DFT results

crystal & symmetry & system & functional & result \\
\hline
MgSn$_2$O$_3$ & - & atomically thin sheet, uniaxial strain of +4% parallel to the shortest primitive vector & LDA & electron affinity 2.8 eV \\
RbSn2N3O12 & R-3 & - & GGA-PBEsol & hole mass (harmonic mean over directions) 2.811 m_e \\
AgCuAl$_2$ & #8 & -0.8% [001] uniaxial strain & r²SCAN & density of states within about 0.2 eV of the Fermi level 0.301 states/eV per atom; mean Fermi velocity 10.38 10⁵ m/s \\
TaSnS$_2$ & #194 & (0001)-plane biaxial strain: +1% & PET-MAD-S 1.6 (machine-learned potential) & energy relative to the unstrained cell 2.508 meV/atom; mean in-plane stress, positive in tension 1.858 GPa \\
Hf2TiS6 & P-3m1 & +0.8% biaxial strain in the (0001) plane & GLLB-SC & computed band gap 0.9 eV \\
TiSeTe & P-6m2 & on the lattice of MoSeTe & PBE+D3(BJ) & mean distance to the nearest neighbour 2.646 Å; mean distance from the Ti site to its 6 nearest neighbours 2.646 Å \\
Li$_3$AsO$_4$ & #31 & +2.4% [001] uniaxial strain & GGA-PBEsol & volume 11 Å³ per atom \\
Li2PtPdZn4 & R-3m & -3% uniaxial strain along [11-20] & GGA-PBEsol & density of states within about 0.2 eV of the Fermi level 0.294 states/eV per atom; energy relative to the unstrained cell 0.889 meV/atom; uniaxial stress, positive in tension 0.288 GPa \\
B2 ScRu & #221 & - & CHGNet 0.3.0 (machine-learned potential) & longitudinal speed of sound in a polycrystal 5.279 km/s; transverse speed of sound in a polycrystal 1.739 km/s; elastic Debye temperature 231.2 K \\
In2GaN2As & Imm2 & - & GGA-PBEsol & bulk modulus 108 GPa \\
PtAu & P4/mmm & - & GGA-PBEsol & volume 16 Å³ per atom \\
Ba3NiP2O & P4/mmm & - & LDA & density of states within about 0.2 eV of the Fermi level 0.611 states/eV per atom; largest spin moment on one atom 0.002 μB \\